Computed values

reaction Ru(CH3)Cp(CO)2(g) + 6 NH3(g) → Ru(s) + 6 HCN(g) + 2 CO(g) + 10 H2(g)
functional: r2SCAN+rVV10//rev-vdW-DF2
remark: this method missed its lab check, putting depositions too far uphill
electronic reaction energy: 15.85 eV
reaction free energy with each gas at 1 bar (200 °C): 6.44 eV
reaction free energy with each gas at 1 bar (300 °C): 4.97 eV
reaction free energy with each gas at 1 bar (400 °C): 3.49 eV